Simulation summary

We ran rev-vdW-DF2 on AlH(MeCp) adsorbed on Al-terminated D023-ZrAl3(110) (remark: this method missed its lab check) and found that its formation energy with Al(s), CH4(g) and H2(g) as reference states is 4.99 eV.
When the breaking of the Si–N bond by an aqueous H2F3⁻ ion in a Si(OSiH3)3-NHSiH3 cluster representing silicon oxynitride (3 additional explicit water molecules, 1 M etchant, associative mechanism) is calculated with r2SCAN-D4/SMD//B3LYP-D4 (remark: this method missed its lab check; the change with temperature is unreliable; ωB97M-V's Si-N barriers are far below those from measured etch rates), the log10 of the Eyring rate constant per bond (s⁻¹) at 80 °C and 1 M etchant is 4.6.
We ran DFT-HSE06 on interstitial Co in θ-Al2O3 (space group C2/m) (in the lowest form on its migration path) (remark: a rival form or path lies close; the supercell may bias an open shell's anisotropy; not checked against measurements) and found that its minimum principal component of the elastic dipole tensor for q = 0 (positive = expansive) is 6.4 eV, its intermediate principal elastic dipole component, charge 0 (sign convention: positive = expansive) is 18.1 eV and its highest principal component of the elastic dipole tensor, P_max (charge state 0, positive for expansion of the host) is 20.5 eV.
When the band of the bend of CH bonded to two C and Hf (the 6th highest in wavenumber of 6 such; 6 modes per cell) at the reacting site after the step O-H* + HfCp2Cl2 → O-Hf(C5H5)2Cl* + HCl on (101)-oriented alpha-cristobalite SiO2 with 4.9 Q3 Si-OH surface sites per nm² (supercell cross-section 1.6 nm²) is calculated with DFT-PBEsol (remark: such values missed their lab check in r2SCAN+rVV10; the product may have lower forms), the intensity-weighted harmonic frequency ΣI_iω_i/ΣI_i is 813 cm^-1.